monoclinic HfO2 [P2_1/c], barium-sulfur pair (BaHf–SO), charge +1, spin 1/2, on the O site with 3 Hf at a mean 2.08 Å, about C1 symmetry, nucleus: Hf with 6 O at 2.02 to 2.22 Å and 1 S at 2.48 Å, 2.48 Å from the atom with the most spin by HSE06 (remark: this charge is never the stable one; the isotropic part lacks core polarization) → isotropic hyperfine coupling constant of ¹⁷⁷Hf -13.0 MHz, ¹⁷⁷Hf anisotropic hyperfine parameter b (A∥ = a + 2b) -0.95 MHz